tetragonal LaOCl (001) covered by rhombohedral RbLuSe2 (10-11), coincidence cell 2 was studied in r²SCAN+rVV10 with HSE06 band edges, where its band offset VBM(RbLuSe2) − VBM(LaOCl) equals 2.56 eV and its band offset CBM(RbLuSe2) − CBM(LaOCl) equals -0.388 eV.
rhombohedral PdCoO2 (01-15) on top of α-W (100), coincidence cell 4 was studied in r²SCAN+rVV10, where its interfacial work of separation equals 4.69 J m⁻², its shortest distance across the interface equals 1.93 angstrom and its Φ(PdCoO2) − Φ(W) equals -0.188 eV.